Within LDA, In4BAsSb4 [R-3m] is found to have a formation energy of 0.2 eV per atom.
indium gallium aluminum antimonide (InGaAlSb3) [Cm] (ordered Cm structure with 57% unlike-atom pairs) was studied in PET-OMat-S (machine-learned potential), where its formation energy equals -0.1 eV per atom.
Within RPBE, CoPd intermetallic [Pm-3m] (remark: doubtful: it includes the strain energy of another functional's geometry) is found to have a formation energy of 0.2 eV per atom.
scandium niobium silicide (ScNbSi2) [Amm2] was studied in PBE, where its formation energy equals -0.4 eV per atom.
Within PBE+U, Sr4VFe8O17 [C2] is found to have a formation energy of -2.1 eV per atom.
Within PBE, ordered VS1.5Se0.5 [P3m1] (remark: doubtful: it includes the strain energy of another functional's geometry) is found to have a formation energy of -0.8 eV per atom.
Within LAK, NbHfSTe3 [P3m1] (remark: doubtful: it includes the strain energy of another functional's geometry) is found to have a formation energy of -0.8 eV per atom.
TaSiGeC [R3m] was studied in PW91, where its formation energy equals 0.3 eV per atom.
Within rev-vdW-DF2, TiNbSiGe [Pmmm] (remark: doubtful: it includes the strain energy of another functional's geometry) is found to have a formation energy of -0.4 eV per atom.
Sn5ZnP2BiAs [Amm2] was studied in PET-MAD-S 1.6 (machine-learned potential), where its formation energy equals 0.2 eV per atom.
In4PAs3 [Pmm2] was studied in PBEsol, where its formation energy equals -0.2 eV per atom.
Within PBE+D3(BJ), SnGeSSe3 [P3m1] is found to have a formation energy of -0.3 eV per atom.